Crystal & System & Theory & Remark & Result \\
\hline
Si2H6/CoSi(100) adsorption system (Co/Si-terminated, precovered with 13.7 Si atoms nm⁻²) & slab cell with a surface area of 1.17 nm² & rev-vdW-DF2 & this method missed its lab check on clean surfaces & surface binding energy of the adsorbate, Eb (negative if bound) -0.41 eV \\
NO on the (001) face of Al/Cu-terminated η2-CuAl in the b < c < a setting & - & optB88-vdW//rev-vdW-DF2 & the same calculation in rev-vdW-DF2 missed its lab check & surface binding energy of the adsorbate, Eb (negative if bound) -2.79 eV; formation energy (gas-phase references: NH3, H2O, H2) 1.31 eV \\